Simulation summary

harmonic transition-state theory on optB88-vdW//rev-vdW-DF2 run on the reaction Al(CH3CH(CH2)CH3)I2* → Al(CH3CH(CH2)CH3)I* + I* on Al-terminated Al3Ti(110) (remark: the same calculation in rev-vdW-DF2 missed its lab check on barriers; an adsorbate has partly split) finished: log10 of the forward rate constant in s⁻¹ (200 °C) = 11.7, log10 of the forward rate constant in s⁻¹ (300 °C) = 11.8, log10 of the forward rate constant in s⁻¹ (400 °C) = 11.9